Simulation summary

| crystal | symmetry | theory | result |
|---|---|---|---|
| Hf2Au2Al | Cmmm | DFT (r2SCAN) | nearest neighbours (Au–Al) 2.61 Å; nearest neighbours (Hf–Au) 2.90 Å |
| Pb4SnPoS4 | R3m | r2SCAN+rVV10 | nearest neighbours (Sn–S) 2.92 Å; nearest neighbours (Pb–S) 2.96 Å; nearest neighbours (Sn–Po) 3.18 Å |
| Nb3NiRu2 | Cmmm | DFT (r2SCAN) | nearest neighbours (Nb–Ni) 2.46 Å; nearest neighbours (Nb–Ru) 2.66 Å |
| Na2HgGe2S6 | Cc | DFT (r2SCAN) | nearest neighbours (Ge–S) 2.16 Å; nearest neighbours (Hg–S) 2.55 Å; nearest neighbours (Na–S) 2.82 Å |
| KYVBr6 | P-31c | r2SCAN+U+rVV10 | nearest neighbours (V–Br) 2.66 Å; nearest neighbours (Y–Br) 2.79 Å; nearest neighbours (K–Br) 3.21 Å |
| Cs3Ho2TmTe6 | C2/m | r2SCAN+rVV10 | nearest neighbours (Tm–Te) 3.06 Å; nearest neighbours (Ho–Te) 3.08 Å; nearest neighbours (Cs–Te) 3.76 Å |
| VNiAl | Cmcm | DFT (r2SCAN) | nearest neighbours (Ni–Al) 2.48 Å; nearest neighbours (V–V) 2.48 Å |
| AgPdBr5 | C2/c | r2SCAN+rVV10 | nearest neighbours (Pd–Br) 2.46 Å; nearest neighbours (Ag–Br) 2.59 Å |
| CuBSe2 | Pna2_1 | DFT (r2SCAN) | nearest neighbours (B–Se) 2.06 Å; nearest neighbours (Cu–Se) 2.36 Å |
| Ag2InSn | P4/mmm | DFT (r2SCAN) | nearest neighbours (Ag–In) 3.10 Å; nearest neighbours (Ag–Sn) 3.10 Å |
| CaZrRh2 | P4/mmm | DFT (r2SCAN) | nearest neighbours (Zr–Rh) 2.77 Å; nearest neighbours (Ca–Rh) 3.06 Å |
| BiCm3O3 | C2/m | DFT (r2SCAN) | nearest neighbours (Cm–O) 2.28 Å; nearest neighbours (Bi–Cm) 3.29 Å |
| BaSr3Cl8 | Pm-3m | r2SCAN+rVV10 | nearest neighbours (Sr–Cl) 3.03 Å; nearest neighbours (Ba–Cl) 3.11 Å |
| Mg6In2Al | C2/c | DFT (r2SCAN) | nearest neighbours (Mg–Mg) 2.96 Å; nearest neighbours (Mg–Al) 2.98 Å; nearest neighbours (Mg–In) 3.08 Å |
| AgAuIn2Se4 | I-42m | r2SCAN+rVV10 | nearest neighbours (Au–Se) 2.59 Å; nearest neighbours (In–Se) 2.61 Å; nearest neighbours (Ag–Se) 2.62 Å |
| Mg2AuZn6 | C2/m | DFT (r2SCAN) | nearest neighbours (Zn–Zn) 2.51 Å; nearest neighbours (Au–Zn) 2.60 Å; nearest neighbours (Mg–Au) 2.80 Å |
| Ti3FeNi12 | P4/mmm | DFT (r2SCAN) | nearest neighbours (Fe–Ni) 2.48 Å; nearest neighbours (Ni–Ni) 2.48 Å; nearest neighbours (Ti–Ni) 2.51 Å |
| Cs2TlRhF6 | Fm-3m | DFT (r2SCAN) | nearest neighbours (Rh–F) 1.99 Å; nearest neighbours (Tl–F) 2.62 Å; nearest neighbours (Cs–F) 3.28 Å |
| tetragonal KN3 | I4/mcm | DFT (r2SCAN) | nearest neighbours (N–N) 1.18 Å; nearest neighbours (K–N) 2.95 Å |
| Sr6SbP3 | P2_1/m | r2SCAN+rVV10 | nearest neighbours (Sr–P) 2.95 Å; nearest neighbours (Sr–Sb) 3.38 Å |
| YSc2 | Cm | DFT (r2SCAN) | nearest neighbours (Y–Sc) 3.33 Å; nearest neighbours (Sc–Sc) 3.34 Å |
| Rb8AuI4Br3 | R-3m | r2SCAN+rVV10 | nearest neighbours (Rb–Br) 3.45 Å; nearest neighbours (Rb–Au) 3.47 Å; nearest neighbours (Rb–I) 3.61 Å |
| Y3SbTe2 | P-3m1 | r2SCAN+rVV10 | nearest neighbours (Y–Sb) 3.04 Å; nearest neighbours (Y–Te) 3.08 Å |
| Rb2Li2BaF7 | I4/mmm | DFT (r2SCAN) | nearest neighbours (Li–F) 1.97 Å; nearest neighbours (Ba–F) 2.76 Å; nearest neighbours (Rb–F) 2.85 Å |